Relaxed structures from a DFT study of N on O's site next to Ta on Hf's site in HfZrO4 (Pc)

They can include metastable forms and reference structures, such as a clean host or a free molecule. Learned potentials proposed many of the starting structures, and made any amorphous part.

A periodic cell (Hf23NO95TaZr24, charge -2), relaxed in DD-r2SCAN (20.5% exact exchange):
144
Lattice="-5.2573 -10.0683 5.0593 -5.2122 5.0342 -10.1186 5.2723 -5.0342 -10.1186" pbc="T T T"
Zr -0.019 -1.296 -17.586
O -1.53 -5.011 -16.566
O -1.355 0.131 -16.406
O -0.631 -2.258 -15.768
Hf -2.417 -6.196 -15.185
Hf -2.391 -1.212 -15.158
Ta 0.576 -3.823 -15.05
O -1.13 -4.806 -14
O -3.784 -5.215 -13.915
O -3.796 -0.193 -13.94
O -1.174 0.197 -13.907
O -4.505 -7.89 -13.375
O -4.511 -2.877 -13.369
O -1.903 -7.172 -13.348
O -1.935 -2.113 -13.299
O 0.639 -2.911 -13.2
Zr -0.148 -6.201 -12.65
Zr -2.716 -3.86 -12.672
Zr 2.464 -3.862 -12.729
Zr -2.745 1.173 -12.671
Zr -2.75 -8.876 -12.632
Zr -5.35 -6.208 -12.644
Zr -0.138 -1.153 -12.608
O -4.013 -10.136 -11.367
O -1.377 -9.886 -11.367
O -3.985 -5.209 -11.373
O 3.894 -4.855 -11.378
O -1.358 -4.835 -11.396
O -3.982 -0.207 -11.406
O -1.374 0.197 -11.375
O 1.263 -5.235 -11.342
O -5.928 -2.19 -10.859
O -3.299 2.176 -10.877
O -3.311 -7.846 -10.806
O -5.934 -7.219 -10.842
O -0.693 -7.21 -10.797
O -3.295 -2.866 -10.816
O 1.938 -2.842 -10.803
O -0.68 -2.16 -10.777
Hf -5.047 1.15 -10.168
Hf -2.407 -11.243 -10.091
Hf -5.054 -8.881 -10.101
Hf 0.205 -8.89 -10.117
Hf -2.414 -6.181 -10.109
Hf 2.853 -6.192 -10.101
Hf 0.238 -3.857 -10.121
Hf -5.036 -3.844 -10.103
Hf -2.421 -1.178 -10.124
O -6.414 -4.861 -8.859
O -1.171 -4.832 -8.867
O -3.811 -0.201 -8.888
O -6.416 0.189 -8.9
O -1.179 0.173 -8.875
O -3.821 -10.274 -8.848
O -1.187 -9.84 -8.848
O -3.8 -5.21 -8.848
O 1.461 -5.221 -8.844
O 4.097 -4.878 -8.826
O -4.517 2.17 -8.453
O -7.145 -2.196 -8.353
O -1.913 -12.165 -8.274
O -4.532 -7.907 -8.292
O 0.697 -7.897 -8.308
O -7.141 -7.201 -8.318
O -1.929 -7.171 -8.281
O 3.363 -7.201 -8.255
O -4.535 -2.86 -8.29
O 0.728 -2.883 -8.285
O -1.914 -2.148 -8.292
Zr -0.146 -11.25 -7.574
Zr -2.759 -8.887 -7.58
Zr 2.476 -8.899 -7.592
Zr -5.379 -6.205 -7.578
Zr -0.134 -6.201 -7.594
Zr 2.519 -3.886 -7.569
Zr -7.996 -3.842 -7.579
Zr -2.771 -3.828 -7.571
Zr -0.129 -1.181 -7.593
Zr -2.788 1.147 -7.617
Zr -5.368 -1.119 -7.521
O -4.016 -10.239 -6.303
O 1.16 -10.238 -6.301
O -1.414 -9.878 -6.302
O -9.248 -5.237 -6.305
O -4.005 -5.217 -6.31
O 1.234 -5.223 -6.32
O -6.63 -4.859 -6.314
O -1.383 -4.838 -6.326
N -3.99 -0.077 -6.253
O -1.332 0.235 -6.345
O -3.491 2.49 -6.096
O -3.323 -7.881 -5.76
O 1.916 -7.898 -5.76
O -5.934 -7.214 -5.775
O -0.701 -7.206 -5.775
O -8.575 -2.854 -5.785
O 1.936 -2.866 -5.755
O -0.703 -2.165 -5.783
O -0.695 -12.252 -5.744
O -3.316 -2.856 -5.738
O -5.951 -2.212 -5.748
Hf 0.167 -8.892 -5.056
Hf -7.685 -6.217 -5.051
Hf -2.436 -6.193 -5.068
Hf 0.182 -3.856 -5.075
Hf -2.446 -1.106 -5.075
Hf 0.176 -13.96 -5.046
Hf -2.432 -11.26 -5.05
Hf -5.06 -8.888 -5.045
Hf -5.054 -3.86 -5.037
O -3.81 -10.253 -3.793
O -1.19 -9.886 -3.786
O -9.032 -5.22 -3.777
O -3.815 -5.244 -3.792
O -1.198 -4.85 -3.818
O -6.441 -4.844 -3.794
O -1.18 0.158 -3.814
O -3.89 -0.357 -3.699
O -7.13 -7.209 -3.285
O -1.918 -7.209 -3.271
O 0.697 -2.878 -3.265
O -1.918 -12.237 -3.231
O -4.54 -7.914 -3.233
O -4.581 -2.931 -3.188
O -1.925 -2.176 -3.247
Zr -0.153 -6.217 -2.553
Zr -2.764 -8.892 -2.524
Zr -5.406 -6.213 -2.526
Zr -2.781 -3.84 -2.524
Zr -0.161 -1.184 -2.523
O -3.997 -10.273 -1.255
O -1.392 -9.878 -1.25
O -1.403 -4.869 -1.288
O -4.028 -5.23 -1.248
O -3.345 -7.888 -0.72
O -5.985 -7.223 -0.685
O -3.318 -2.866 -0.672
O -0.731 -2.207 -0.744
Hf -2.447 -11.235 0.002
Hf -5.064 -8.909 -0.005
Hf -2.442 -6.207 0.005
O -3.823 -10.251 1.262
O -3.841 -5.235 1.263
O -4.575 -7.914 1.813

A periodic cell (Hf23NO95TaZr24), relaxed in r2SCAN:
144
Lattice="-5.2808 -10.1022 5.078 -5.2348 5.0511 -10.1561 5.2962 -5.0511 -10.1561" pbc="T T T"
Zr -0.085 -1.186 -17.784
O -1.369 -4.842 -16.465
O -1.355 0.133 -16.483
O -0.641 -2.301 -15.937
Ta 0.255 -3.923 -15.268
Hf -2.411 -6.233 -15.234
Hf -2.418 -1.188 -15.221
O -3.775 -5.227 -13.963
O -1.097 -4.841 -14.011
O -3.791 -0.194 -13.976
O -1.153 0.174 -13.967
O 0.721 -2.901 -13.484
O -4.531 -7.927 -13.418
O -1.906 -7.189 -13.4
O -4.537 -2.88 -13.416
O -1.905 -2.165 -13.409
Zr -2.748 -8.909 -12.692
Zr -5.381 -6.234 -12.689
Zr -0.105 -6.235 -12.685
Zr -2.751 -3.858 -12.683
Zr 2.524 -3.859 -12.69
Zr -0.105 -1.197 -12.696
Zr -2.749 1.179 -12.696
O -4.009 -10.293 -11.41
O -1.375 -9.901 -11.408
O -4.011 -5.24 -11.408
O 1.261 -5.235 -11.404
O -1.375 -4.864 -11.43
O 3.887 -4.859 -11.409
O -4.007 -0.191 -11.422
O -1.371 0.184 -11.419
O -3.321 -7.912 -10.86
O -5.963 -7.261 -10.879
O -0.685 -7.236 -10.858
O -3.322 -2.861 -10.868
O 1.931 -2.844 -10.889
O -5.956 -2.192 -10.866
O -0.688 -2.2 -10.878
O -3.319 2.188 -10.878
Hf 0.207 -8.928 -10.155
Hf -2.428 -6.223 -10.156
Hf 2.84 -6.227 -10.152
Hf 0.208 -3.877 -10.15
Hf -2.424 -1.172 -10.161
Hf -5.06 1.172 -10.161
Hf -2.421 -11.259 -10.146
Hf -5.059 -8.931 -10.15
Hf -5.063 -3.874 -10.146
O -3.809 -10.288 -8.883
O -1.179 -9.905 -8.883
O -3.812 -5.241 -8.887
O 1.46 -5.237 -8.885
O -6.445 -4.868 -8.886
O -1.179 -4.862 -8.896
O 4.093 -4.862 -8.883
O -3.813 -0.193 -8.907
O -6.446 0.201 -8.88
O -1.183 0.184 -8.892
O -4.538 2.188 -8.371
O -1.928 -12.253 -8.323
O -4.554 -7.935 -8.338
O 0.717 -7.932 -8.335
O -7.182 -7.227 -8.344
O -1.922 -7.214 -8.335
O 3.351 -7.212 -8.327
O -4.552 -2.884 -8.336
O 0.723 -2.884 -8.341
O -7.204 -2.165 -8.334
O -1.915 -2.168 -8.345
Zr -0.131 -11.284 -7.611
Zr -2.766 -8.913 -7.607
Zr 2.5 -8.916 -7.616
Zr -5.402 -6.235 -7.608
Zr -0.134 -6.232 -7.613
Zr -8.03 -3.865 -7.609
Zr -2.772 -3.862 -7.612
Zr 2.506 -3.874 -7.603
Zr -5.377 -1.16 -7.593
Zr -0.131 -1.182 -7.614
Zr -2.793 1.151 -7.592
O -4.025 -10.29 -6.334
O 1.243 -10.291 -6.332
O -1.39 -9.91 -6.329
O -9.297 -5.242 -6.331
O -4.026 -5.242 -6.334
O 1.238 -5.239 -6.334
O -6.665 -4.876 -6.331
O -1.393 -4.863 -6.337
N -4.072 -0.122 -6.29
O -1.367 0.203 -6.337
O -0.707 -12.293 -5.785
O -3.339 -7.91 -5.783
O 1.929 -7.907 -5.788
O -5.971 -7.245 -5.776
O -0.704 -7.243 -5.786
O -8.61 -2.859 -5.783
O -3.338 -2.864 -5.783
O 1.932 -2.866 -5.785
O -5.994 -2.212 -5.785
O -0.71 -2.188 -5.795
O -3.371 2.21 -5.733
Hf 0.188 -13.979 -5.08
Hf -2.442 -11.274 -5.077
Hf -5.079 -8.931 -5.073
Hf 0.191 -8.927 -5.075
Hf -7.714 -6.237 -5.062
Hf -2.446 -6.223 -5.077
Hf -5.079 -3.879 -5.079
Hf 0.183 -3.872 -5.082
Hf -2.462 -1.151 -5.096
O -3.824 -10.29 -3.81
O -1.187 -9.916 -3.808
O -9.097 -5.231 -3.807
O -3.831 -5.242 -3.809
O -6.466 -4.85 -3.806
O -1.196 -4.86 -3.811
O -3.833 -0.169 -3.791
O -1.203 0.197 -3.812
O -1.934 -12.275 -3.264
O -4.571 -7.939 -3.252
O -1.936 -7.219 -3.26
O -4.572 -2.883 -3.259
O 0.693 -2.887 -3.262
O -7.212 -7.204 -3.23
O -1.949 -2.157 -3.249
Zr -2.781 -8.918 -2.531
Zr -5.424 -6.237 -2.533
Zr -0.154 -6.233 -2.536
Zr -2.782 -3.866 -2.536
Zr -0.156 -1.184 -2.54
O -4.031 -10.296 -1.255
O -1.405 -9.917 -1.253
O -4.041 -5.238 -1.254
O -1.406 -4.862 -1.255
O -3.354 -7.909 -0.707
O -5.992 -7.236 -0.692
O -3.352 -2.857 -0.705
O -0.721 -2.19 -0.709
Hf -2.46 -11.276 0.002
Hf -5.089 -8.928 0.002
Hf -2.457 -6.226 0.01
O -3.844 -10.292 1.268
O -3.847 -5.237 1.269
O -4.594 -7.939 1.826

A periodic cell (Hf23NO95TaZr24, charge -1, net moment 1 μB), relaxed in r2SCAN:
144
Lattice="-5.2808 -10.1022 5.078 -5.2348 5.0511 -10.1561 5.2962 -5.0511 -10.1561" pbc="T T T"
Zr -0.082 -1.22 -17.745
O -1.388 -4.889 -16.493
O -1.363 0.161 -16.476
O -0.658 -2.249 -15.942
Hf -2.41 -6.225 -15.237
Ta 0.306 -3.903 -15.208
Hf -2.404 -1.199 -15.229
O -3.798 -5.24 -13.966
O -1.159 -4.832 -13.98
O -3.795 -0.193 -13.98
O -1.156 0.182 -13.966
O 0.734 -2.904 -13.464
O -4.536 -7.925 -13.418
O -1.911 -7.198 -13.402
O -4.533 -2.884 -13.419
O -1.905 -2.157 -13.4
Zr -2.753 -8.91 -12.694
Zr -5.38 -6.229 -12.691
Zr -0.124 -6.228 -12.691
Zr -2.747 -3.871 -12.698
Zr 2.51 -3.878 -12.7
Zr -0.113 -1.184 -12.695
Zr -2.751 1.178 -12.706
O -4.015 -10.243 -11.418
O -1.373 -9.897 -11.413
O -4.01 -5.233 -11.409
O 1.254 -5.237 -11.384
O -1.376 -4.86 -11.415
O 3.888 -4.862 -11.409
O -4.002 -0.195 -11.433
O -1.37 0.184 -11.424
O -3.322 -7.894 -10.856
O -5.961 -7.248 -10.876
O -3.317 -2.861 -10.86
O 1.934 -2.848 -10.881
O -5.951 -2.193 -10.874
O -0.682 -2.198 -10.878
O -3.316 2.187 -10.892
O -0.686 -7.235 -10.843
Hf -2.424 -11.252 -10.16
Hf -5.063 -8.92 -10.153
Hf 0.212 -8.925 -10.153
Hf -2.423 -1.173 -10.164
Hf -5.06 1.168 -10.176
Hf -2.425 -6.218 -10.149
Hf 2.844 -6.227 -10.146
Hf -5.057 -3.864 -10.141
Hf 0.209 -3.877 -10.145
O -3.816 -10.293 -8.886
O -1.18 -9.896 -8.881
O -3.811 -5.238 -8.883
O 1.461 -5.238 -8.876
O -6.444 -4.869 -8.889
O -1.176 -4.859 -8.886
O 4.096 -4.87 -8.873
O -3.818 -0.197 -8.922
O -6.442 0.201 -8.892
O -1.179 0.178 -8.899
O -4.539 2.187 -8.407
O -1.928 -12.264 -8.348
O -4.554 -7.934 -8.333
O 0.714 -7.934 -8.332
O -7.181 -7.225 -8.348
O -1.926 -7.21 -8.324
O 3.348 -7.22 -8.33
O -4.553 -2.883 -8.325
O 0.723 -2.882 -8.336
O -7.201 -2.178 -8.348
O -1.915 -2.167 -8.344
Zr -0.141 -11.29 -7.616
Zr -2.767 -8.915 -7.61
Zr 2.51 -8.93 -7.609
Zr -5.403 -6.231 -7.608
Zr -0.13 -6.235 -7.612
Zr -8.03 -3.86 -7.607
Zr -2.775 -3.855 -7.605
Zr 2.511 -3.877 -7.603
Zr -0.132 -1.178 -7.613
Zr -5.366 -1.138 -7.573
Zr -2.804 1.152 -7.596
O -4.027 -10.289 -6.334
O 1.227 -10.292 -6.333
O -1.399 -9.916 -6.33
O -9.301 -5.246 -6.331
O -4.026 -5.245 -6.332
O 1.238 -5.239 -6.334
O -6.666 -4.88 -6.333
O -1.392 -4.864 -6.336
N -4.032 -0.128 -6.296
O -1.349 0.22 -6.341
O -3.38 2.3 -5.851
O -0.71 -12.298 -5.787
O -3.335 -7.913 -5.781
O 1.925 -7.915 -5.783
O -5.967 -7.248 -5.785
O -0.704 -7.244 -5.786
O -8.613 -2.86 -5.787
O -3.333 -2.872 -5.768
O 1.93 -2.861 -5.784
O -5.99 -2.219 -5.773
O -0.715 -2.185 -5.8
Hf 0.187 -13.99 -5.074
Hf -2.443 -11.282 -5.076
Hf -5.079 -8.93 -5.072
Hf 0.187 -8.931 -5.079
Hf -7.715 -6.24 -5.062
Hf -2.445 -6.222 -5.079
Hf -5.078 -3.878 -5.069
Hf 0.182 -3.869 -5.085
Hf -2.472 -1.131 -5.101
O -3.823 -10.291 -3.81
O -1.193 -9.914 -3.808
O -3.828 -5.253 -3.808
O -9.088 -5.231 -3.808
O -6.466 -4.852 -3.81
O -1.195 -4.863 -3.817
O -1.212 0.194 -3.818
O -3.856 -0.261 -3.731
O -1.934 -12.273 -3.261
O -4.567 -7.942 -3.253
O -7.191 -7.205 -3.251
O -1.932 -7.222 -3.265
O 0.696 -2.886 -3.268
O -1.94 -2.169 -3.251
O -4.587 -2.911 -3.234
Zr -2.779 -8.918 -2.534
Zr -5.424 -6.236 -2.536
Zr -0.15 -6.234 -2.546
Zr -2.787 -3.862 -2.537
Zr -0.162 -1.186 -2.542
O -4.025 -10.296 -1.257
O -1.403 -9.912 -1.254
O -4.038 -5.24 -1.251
O -1.404 -4.867 -1.264
O -3.351 -7.911 -0.711
O -5.978 -7.224 -0.692
O -3.347 -2.861 -0.698
O -0.724 -2.196 -0.721
Hf -2.46 -11.27 0.001
Hf -5.09 -8.924 -0.003
Hf -2.452 -6.227 0.011
O -3.847 -10.29 1.266
O -3.846 -5.244 1.271
O -4.597 -7.942 1.825

A periodic cell (Hf23NO95TaZr24, charge -2), relaxed in r2SCAN:
144
Lattice="-5.2808 -10.1022 5.078 -5.2348 5.0511 -10.1561 5.2962 -5.0511 -10.1561" pbc="T T T"
Zr -0.024 -1.298 -17.66
O -1.535 -5.023 -16.62
O -1.365 0.13 -16.463
O -0.635 -2.278 -15.837
Hf -2.43 -6.219 -15.244
Hf -2.4 -1.218 -15.216
Ta 0.567 -3.841 -15.111
O -1.133 -4.819 -14.055
O -3.797 -5.236 -13.966
O -3.807 -0.197 -13.991
O -1.173 0.199 -13.959
O -4.529 -7.919 -13.427
O -1.915 -7.194 -13.4
O -4.533 -2.888 -13.42
O -1.941 -2.123 -13.356
O 0.653 -2.916 -13.271
Zr 2.48 -3.877 -12.772
Zr -2.761 -8.907 -12.683
Zr -5.373 -6.229 -12.692
Zr -0.149 -6.222 -12.7
Zr -2.728 -3.874 -12.721
Zr -0.133 -1.157 -12.657
Zr -2.755 1.176 -12.72
O -4.033 -10.173 -11.408
O -1.384 -9.914 -11.406
O 1.267 -5.251 -11.38
O -4.006 -5.227 -11.411
O 3.91 -4.872 -11.414
O -1.365 -4.849 -11.436
O -4.001 -0.208 -11.445
O -1.381 0.198 -11.414
O -5.961 -7.248 -10.881
O -3.31 -2.872 -10.855
O -5.954 -2.2 -10.896
O -3.313 2.185 -10.913
O -3.325 -7.87 -10.844
O -0.695 -7.235 -10.834
O 1.942 -2.846 -10.845
O -0.684 -2.173 -10.819
Hf 0.209 -8.918 -10.156
Hf 0.24 -3.869 -10.158
Hf -2.429 -1.182 -10.165
Hf -5.067 1.153 -10.207
Hf -2.412 -11.275 -10.132
Hf -5.074 -8.911 -10.141
Hf -2.423 -6.202 -10.148
Hf 2.866 -6.213 -10.141
Hf -5.056 -3.856 -10.142
O -3.83 -10.308 -8.881
O -1.186 -9.869 -8.879
O -3.811 -5.23 -8.88
O 1.472 -5.24 -8.875
O -6.437 -4.875 -8.892
O 4.12 -4.891 -8.857
O -1.171 -4.846 -8.899
O -3.823 -0.206 -8.92
O -6.439 0.191 -8.931
O -1.179 0.177 -8.907
O -4.542 2.172 -8.479
O -7.18 -2.2 -8.382
O -1.922 -12.21 -8.314
O -4.555 -7.935 -8.323
O 0.698 -7.925 -8.34
O -7.177 -7.223 -8.349
O -1.94 -7.193 -8.313
O 3.372 -7.222 -8.293
O -4.559 -2.872 -8.322
O 0.728 -2.893 -8.317
O -1.925 -2.153 -8.326
Zr -0.147 -11.289 -7.606
Zr -2.769 -8.916 -7.61
Zr 2.489 -8.928 -7.623
Zr -5.4 -6.225 -7.607
Zr -0.134 -6.221 -7.624
Zr -8.03 -3.856 -7.61
Zr 2.531 -3.898 -7.598
Zr -2.782 -3.839 -7.6
Zr -0.129 -1.184 -7.622
Zr -5.389 -1.124 -7.552
Zr -2.799 1.151 -7.647
O -1.342 0.24 -6.363
O -4.035 -10.275 -6.321
O 1.163 -10.275 -6.321
O -1.422 -9.911 -6.321
O -9.291 -5.256 -6.326
O -4.025 -5.235 -6.329
O 1.235 -5.24 -6.34
O -6.662 -4.875 -6.334
O -1.393 -4.853 -6.346
N -4.012 -0.081 -6.273
O -3.493 2.488 -6.1
O -0.701 -12.299 -5.766
O -3.337 -7.903 -5.779
O 1.924 -7.922 -5.78
O -5.961 -7.241 -5.793
O -0.705 -7.233 -5.795
O -8.614 -2.863 -5.805
O -3.333 -2.86 -5.759
O 1.943 -2.872 -5.774
O -5.979 -2.221 -5.767
O -0.708 -2.174 -5.804
Hf 0.178 -14.008 -5.068
Hf -2.441 -11.297 -5.07
Hf -5.08 -8.918 -5.066
Hf 0.168 -8.923 -5.077
Hf -7.717 -6.238 -5.072
Hf -2.446 -6.213 -5.088
Hf -5.074 -3.871 -5.057
Hf 0.183 -3.867 -5.096
Hf -2.455 -1.106 -5.095
O -3.821 -10.29 -3.805
O -1.19 -9.917 -3.799
O -3.827 -5.264 -3.805
O -9.069 -5.241 -3.792
O -6.466 -4.858 -3.808
O -1.198 -4.864 -3.831
O -1.181 0.16 -3.826
O -3.903 -0.361 -3.711
O -7.168 -7.229 -3.294
O -1.93 -7.231 -3.283
O 0.697 -2.891 -3.277
O -1.936 -2.181 -3.259
O -1.93 -12.276 -3.244
O -4.565 -7.942 -3.245
O -4.604 -2.942 -3.201
Zr -0.153 -6.237 -2.564
Zr -2.775 -8.921 -2.535
Zr -5.428 -6.233 -2.538
Zr -2.793 -3.853 -2.535
Zr -0.159 -1.189 -2.534
O -4.02 -10.307 -1.255
O -1.402 -9.911 -1.251
O -1.411 -4.884 -1.288
O -4.048 -5.248 -1.249
O -3.359 -7.912 -0.719
O -6.007 -7.245 -0.685
O -3.334 -2.871 -0.673
O -0.734 -2.218 -0.743
Hf -2.457 -11.273 0
Hf -5.086 -8.936 -0.006
Hf -2.452 -6.227 0.004
O -3.835 -10.289 1.268
O -3.853 -5.255 1.268
O -4.598 -7.944 1.82
